Task: estimate the PBEsol result for NaK2P (Fm-3m).
Answer: elastic modulus C11 16.46 GPa, elastic modulus C12 19.44 GPa and elastic modulus C44 19.92 GPa

Q: What does HSE06 give for cubic ZnSn2 (Fm-3m, #225)?
A: The elastic modulus C11 is 73.36 GPa, the elastic modulus C12 is 42.49 GPa and the elastic modulus C44 is -6.14 GPa.

Task: estimate the PET-MAD-S 1.6 (machine-learned potential) result for YZrNb2Ge2 (P4mm).
Answer: elastic modulus C11 131.2 GPa, elastic modulus C12 134.8 GPa, elastic modulus C13 59.88 GPa, elastic modulus C33 189.1 GPa and elastic modulus C44 69.95 GPa

Q: What does PET-OMAD-S (machine-learned potential) give for Ba2IrCu (R3m)?
A: The elastic modulus C11 is 58.83 GPa, the elastic modulus C12 is 29.34 GPa, the elastic modulus C13 is -0.04 GPa, the elastic modulus C33 is 0.00 GPa and the elastic modulus C44 is -0.02 GPa.

Q: What does PBEsol give for rhombohedral NbTi2C2 (R-3m, #166) (remark: doubtful: the cell is unstable against strain in DFT)?
A: The elastic modulus C11 is 384.6 GPa, the elastic modulus C12 is 91.49 GPa, the elastic modulus C13 is 86.41 GPa, the elastic modulus C33 is 320.1 GPa and the elastic modulus C44 is -31.38 GPa.

Task: estimate the HSE06 result for tetragonal Pb2SiO4 (I4/mmm, #139) (remark: doubtful: the cell is unstable against strain in DFT).
Answer: elastic modulus C11 176.4 GPa, elastic modulus C12 88.07 GPa, elastic modulus C13 32.82 GPa, elastic modulus C33 37.03 GPa and elastic modulus C44 -37.61 GPa

Q: What does PET-OMat-S (machine-learned potential) give for Ti5Ta (P-62m) (remark: doubtful: the cell is unstable against strain in DFT)?
A: The elastic modulus C11 is 114.4 GPa, the elastic modulus C12 is 150.3 GPa, the elastic modulus C13 is 95.46 GPa, the elastic modulus C33 is 193.8 GPa and the elastic modulus C44 is 21.91 GPa.

Q: What does SevenNet-l3i5 (machine-learned potential) give for tetragonal BaLaN (P4/nmm, #129) (remark: doubtful: it relaxed to a cell whose proportions differ from the given one's by over 8%)?
A: The elastic modulus C11 is 55.23 GPa, the elastic modulus C12 is 66.11 GPa, the elastic modulus C13 is 4.33 GPa, the elastic modulus C33 is 13.64 GPa and the elastic modulus C44 is 7.78 GPa.

Q: What does PBEsol give for rhombohedral Pb3HgSTe3 (R3m, #160) (remark: doubtful: the cell is unstable against strain in DFT)?
A: The elastic modulus C11 is 62.97 GPa, the elastic modulus C12 is 51.66 GPa, the elastic modulus C13 is 41.28 GPa, the elastic modulus C33 is 65.69 GPa and the elastic modulus C44 is -11.46 GPa.

Task: estimate the PBEsol result for tetragonal CaSiAs2 (I-42d, #122) (remark: doubtful: the cell is unstable against strain in DFT).
Answer: elastic modulus C11 124.0 GPa, elastic modulus C12 49.43 GPa, elastic modulus C13 35.17 GPa, elastic modulus C33 41.27 GPa and elastic modulus C44 16.05 GPa

Task: estimate the PBEsol result for tetragonal Zr2P2S (I4/mmm, #139) (remark: doubtful: the cell is unstable against strain in DFT).
Answer: elastic modulus C11 74.68 GPa, elastic modulus C12 122.7 GPa, elastic modulus C13 46.88 GPa, elastic modulus C33 59.85 GPa and elastic modulus C44 9.55 GPa

Q: What does SevenNet-l3i5 (machine-learned potential) give for trigonal CsHgBiF6 (P3, #143)?
A: The elastic modulus C11 is 60.33 GPa, the elastic modulus C12 is 36.12 GPa, the elastic modulus C13 is 31.23 GPa, the elastic modulus C33 is 103.2 GPa and the elastic modulus C44 is -18.35 GPa.